r²SCAN gives polar orthorhombic (Pca21) HfO2 with V on 3.12% of the cation sites and N on 1.56% of the anion sites (stress-free, one quasi-random Hf31VO63N cell, uniform polarization reversal with the polar and spacer layers swapping roles) (remark: the same calculation in r2SCAN+rVV10 missed its lab check; real films switch at far lower fields) a forward-switching intrinsic Ec, from the steepest gradient of the energy–polarization path of 16.4 MV/cm and an intrinsic Ec from the steepest slope of the path (backward) of 16.7 MV/cm.

LDA predicts that non-centrosymmetric orthorhombic ZrO2 (Pca2_1) with a cation-site Y fraction of 12.5%, a compensating O-site vacancy fraction of 3.12% and the dopants filling neighbouring cation sheets one at a time perpendicular to the a direction (homogeneous switching via polar/spacer layer exchange, stress-free Zr28Y4O62 cell) (remark: the same calculation in r2SCAN+rVV10 missed its lab check; the polar phase is strongly distorted; real films switch at far lower fields) has a forward-switching intrinsic Ec, from the steepest gradient of the energy–polarization path of 6.8 MV/cm and an intrinsic Ec from the steepest slope of the path (backward) of 2.5 MV/cm.

LDA predicts that Pca2₁ HfO2 with 6.25% Sn on the cation sites (stress-free cell, one SQS of composition Hf30Sn2O64, uniform +P to -P reversal, polar ↔ spacer layers) (remark: the same calculation in r2SCAN+rVV10 missed its lab check; real films switch at far lower fields) has a forward-switching intrinsic Ec, from the steepest gradient of the energy–polarization path of 18.5 MV/cm and an intrinsic Ec from the steepest slope of the path (backward) of 18.5 MV/cm.

r2SCAN+rVV10 predicts that the polar Pca2₁ phase of Hf0.5Zr0.5O2 with 3.12 cat.% Ta and N on 1.56% of anion sites (no applied stress, one quasirandom Zr16Hf15TaO63N supercell, single-domain homogeneous reversal by way of the T phase (P4_2/nmc)) (remark: this method missed its lab check; real films switch at far lower fields) has a forward-switching intrinsic Ec, from the steepest gradient of the energy–polarization path of 13.9 MV/cm and an intrinsic Ec from the steepest slope of the path (backward) of 14.8 MV/cm.

PBEsol gives vacancy-compensated Sc-doped Pca2₁ HfO2, Sc on 6.25% of cation sites and vacancies on 1.56% of O sites (no applied stress, one quasirandom Hf30Sc2O63 supercell, single-domain homogeneous reversal, Pbcm-mediated, O crossing from one side of the cation planes to the other) (remark: the same calculation in r2SCAN+rVV10 missed its lab check; real films switch at far lower fields) a forward-switching intrinsic Ec, from the steepest gradient of the energy–polarization path of 18.6 MV/cm and an intrinsic Ec from the steepest slope of the path (backward) of 18.3 MV/cm.

r2SCAN+rVV10 predicts that Pca2₁ HfO2 with 6.25% Ce on the cation sites (film orientation (111), biaxial strain -1%, one Hf30Ce2O64 SQS, switching path: uniform, via tetragonal) (remark: this method missed its lab check; real films switch at far lower fields) has a forward-switching intrinsic Ec, from the steepest gradient of the energy–polarization path of 15.6 MV/cm and an intrinsic Ec from the steepest slope of the path (backward) of 15.9 MV/cm.

LDA predicts that vacancy-compensated Ga-doped Pca2₁ Hf0.5Zr0.5O2, Ga on 18.8% of cation sites and vacancies on 4.69% of O sites (no applied stress, one quasirandom Hf13Zr13Ga6O61 supercell, single-domain homogeneous reversal, Pbcm-mediated, O crossing from one side of the cation planes to the other) (remark: the same calculation in r2SCAN+rVV10 missed its lab check; real films switch at far lower fields) has a forward-switching intrinsic Ec, from the steepest gradient of the energy–polarization path of 14.8 MV/cm and an intrinsic Ec from the steepest slope of the path (backward) of 17.3 MV/cm.

r²SCAN gives wurtzite-type ZnO with lithium substituted on 8.33% and indium on 8.33% of the cation sites (zero stress, one Zn40Li4In4O48 SQS supercell, coherent switching path through the planar layered-hexagonal structure) (remark: the same calculation in r2SCAN+rVV10 missed its lab check; real films switch at far lower fields) a forward-switching intrinsic Ec, from the steepest gradient of the energy–polarization path of 12.6 MV/cm and an intrinsic Ec from the steepest slope of the path (backward) of 11.6 MV/cm.

LDA gives Pca2_1 HfO2:Sn with 3.12% Sn on the cation sublattice and 1.56% uncompensated O vacancies on the O sublattice (no applied stress, one quasirandom Hf31SnO63 supercell, single-domain homogeneous reversal, Pbcm-mediated, O crossing from one side of the cation planes to the other) (remark: the same calculation in r2SCAN+rVV10 missed its lab check; real films switch at far lower fields) a forward-switching intrinsic Ec, from the steepest gradient of the energy–polarization path of 16.6 MV/cm and an intrinsic Ec from the steepest slope of the path (backward) of 16.5 MV/cm.

r2SCAN+rVV10 predicts that cation-codoped polar orthorhombic HfO2 containing Lu (6.25% of cation sites) and Nb (6.25% of cation sites) (stress-free cell, one SQS of composition Hf28Lu2Nb2O64, uniform +P to -P reversal, polar ↔ spacer layers) (remark: this method missed its lab check; another path to the same state is lower; real films switch at far lower fields) has a forward-switching intrinsic Ec, from the steepest gradient of the energy–polarization path of 15.5 MV/cm and an intrinsic Ec from the steepest slope of the path (backward) of 15.4 MV/cm.

r²SCAN gives cation-codoped polar orthorhombic HfO2 containing Sc (6.25% of cation sites) and Nb (6.25% of cation sites) (no applied stress, one quasirandom Hf28Sc2Nb2O64 supercell, single-domain homogeneous reversal by way of the T phase (P4_2/nmc)) (remark: the same calculation in r2SCAN+rVV10 missed its lab check; real films switch at far lower fields) a forward-switching intrinsic Ec, from the steepest gradient of the energy–polarization path of 17.6 MV/cm and an intrinsic Ec from the steepest slope of the path (backward) of 18.2 MV/cm.

r2SCAN+rVV10 gives cation-codoped polar orthorhombic ZrO2 containing In (3.12% of cation sites) and Ta (3.12% of cation sites) (stress-free cell, one SQS of composition Zr30InTaO64, uniform +P to -P reversal, polar ↔ spacer layers) (remark: this method missed its lab check; another path to the same state is lower; real films switch at far lower fields) a forward-switching intrinsic Ec, from the steepest gradient of the energy–polarization path of 14.7 MV/cm and an intrinsic Ec from the steepest slope of the path (backward) of 14.5 MV/cm.

r²SCAN predicts that polar HfO2 (Pca2_1, No. 29) with 12.5% Al occupancy of the cation positions, the dopants grouped on adjoining sites and 3.12% of the O positions left empty to compensate (homogeneous switching via polar/spacer layer exchange, stress-free Hf28Al4O62 cell) (remark: the same calculation in r2SCAN+rVV10 missed its lab check; real films switch at far lower fields) has a forward-switching intrinsic Ec, from the steepest gradient of the energy–polarization path of 12.2 MV/cm and an intrinsic Ec from the steepest slope of the path (backward) of 10.8 MV/cm.

LDA predicts that polar o-Hf0.5Zr0.5O2 (Pca2_1) with a cation sublattice that is 12.5% W and 6.25% vacant, the vacancies compensating the W (stress-free cell, one SQS of composition Zr14Hf12W4O64, uniform +P to -P reversal, polar ↔ spacer layers) (remark: the same calculation in r2SCAN+rVV10 missed its lab check; the polar phase is strongly distorted; real films switch at far lower fields) has a forward-switching intrinsic Ec, from the steepest gradient of the energy–polarization path of 9.4 MV/cm and an intrinsic Ec from the steepest slope of the path (backward) of 7.2 MV/cm.

r2SCAN+rVV10 predicts that Pca2₁ ZrO2 with 6.25% Ce on the cation sites (no applied stress, one quasirandom Zr30Ce2O64 supercell, single-domain homogeneous reversal, Pbcm-mediated, O crossing from one side of the cation planes to the other) (remark: this method missed its lab check; real films switch at far lower fields) has a forward-switching intrinsic Ec, from the steepest gradient of the energy–polarization path of 13.1 MV/cm and an intrinsic Ec from the steepest slope of the path (backward) of 13.1 MV/cm.

PBEsol predicts that ZrO2, polar orthorhombic phase (Pca21) (biaxial strain -3% in the (001) film plane, domain-wall-free polarization switching through the t-phase) (remark: the same calculation in r2SCAN+rVV10 missed its lab check; real films switch at far lower fields) has a forward-switching intrinsic Ec, from the steepest gradient of the energy–polarization path of 11.7 MV/cm and an intrinsic Ec from the steepest slope of the path (backward) of 11.7 MV/cm.

LDA predicts that vacancy-compensated Y-doped Pca2₁ Hf0.5Zr0.5O2, Y on 6.25% of cation sites and vacancies on 1.56% of O sites (uniform cation-plane-crossing switching path through Pbcm (oxygen crosses), (001) film, ε_biax = +3%, one quasirandom Hf15Zr15Y2O63 cell) (remark: the same calculation in r2SCAN+rVV10 missed its lab check; real films switch at far lower fields) has a forward-switching intrinsic Ec, from the steepest gradient of the energy–polarization path of 15.7 MV/cm and an intrinsic Ec from the steepest slope of the path (backward) of 14.7 MV/cm.

r2SCAN+rVV10 gives polar orthorhombic (Pca21) Hf0.5Zr0.5O2 with Ca on 3.12% of the cation sites and compensating vacancies on 1.56% of the O sites ((001) film at +1% biaxial strain, one quasi-random Zr16Hf15CaO63 cell, uniform polarization reversal with the polar and spacer layers swapping roles) (remark: this method missed its lab check; real films switch at far lower fields) a forward-switching intrinsic Ec, from the steepest gradient of the energy–polarization path of 20.6 MV/cm and an intrinsic Ec from the steepest slope of the path (backward) of 17.7 MV/cm.

r²SCAN gives wurtzite-type AlN with magnesium substituted on 25% and tantalum on 12.5% of the cation sites ((0001)-oriented film at +1% epitaxial strain, biaxial, one Al30Mg12Ta6N48 special quasirandom structure, uniform switching through the hexagonal layered (h-BN-type) phase) (remark: the same calculation in r2SCAN+rVV10 missed its lab check; real films switch at far lower fields) a forward-switching intrinsic Ec, from the steepest gradient of the energy–polarization path of 17.6 MV/cm and an intrinsic Ec from the steepest slope of the path (backward) of 16.4 MV/cm.

LDA gives vacancy-compensated Y-doped Pca2₁ ZrO2, Y on 6.25% of cation sites and vacancies on 1.56% of O sites (uniform cation-plane-crossing switching path through Pbcm (oxygen crosses), (001) film, ε_biax = -1%, one quasirandom Zr30Y2O63 cell) (remark: the same calculation in r2SCAN+rVV10 missed its lab check; real films switch at far lower fields) a forward-switching intrinsic Ec, from the steepest gradient of the energy–polarization path of 17.3 MV/cm and an intrinsic Ec from the steepest slope of the path (backward) of 16.4 MV/cm.

r²SCAN gives AlN (wurtzite), Lu content 25% of cation sites (zero stress, one Al36Lu12N48 SQS supercell, coherent switching path through the planar layered-hexagonal structure) (remark: the same calculation in r2SCAN+rVV10 missed its lab check; real films switch at far lower fields) a forward-switching intrinsic Ec, from the steepest gradient of the energy–polarization path of 24.6 MV/cm and an intrinsic Ec from the steepest slope of the path (backward) of 23.0 MV/cm.

LDA gives vacancy-compensated Ba-doped Pca2₁ ZrO2, Ba on 3.12% of cation sites and vacancies on 1.56% of O sites (-1% biaxially strained (001) film, disorder represented by a single Zr31BaO63 SQS, concerted polarization flip, polar and spacer layers exchanging roles) (remark: the same calculation in r2SCAN+rVV10 missed its lab check; real films switch at far lower fields) a forward-switching intrinsic Ec, from the steepest gradient of the energy–polarization path of 9.3 MV/cm and an intrinsic Ec from the steepest slope of the path (backward) of 7.0 MV/cm.

r²SCAN predicts that polar orthorhombic (Pca21) HfO2 with Y on 12.5% of the cation sites, Si on 6.25% of the cation sites and compensating vacancies on 3.12% of the O sites (stress-free, one quasi-random Hf26Y4Si2O62 cell, uniform polarization reversal with oxygen crossing the cation planes, through Pbcm) (remark: the same calculation in r2SCAN+rVV10 missed its lab check; the polar phase is strongly distorted; real films switch at far lower fields) has a forward-switching intrinsic Ec, from the steepest gradient of the energy–polarization path of 19.4 MV/cm and an intrinsic Ec from the steepest slope of the path (backward) of 31.3 MV/cm.

LDA gives wurtzite-type AlN with magnesium substituted on 25% and silicon on 25% of the cation sites (zero stress, one Al24Mg12Si12N48 SQS supercell, coherent switching path through the planar layered-hexagonal structure) (remark: the same calculation in r2SCAN+rVV10 missed its lab check; real films switch at far lower fields) a forward-switching intrinsic Ec, from the steepest gradient of the energy–polarization path of 31.2 MV/cm and an intrinsic Ec from the steepest slope of the path (backward) of 29.3 MV/cm.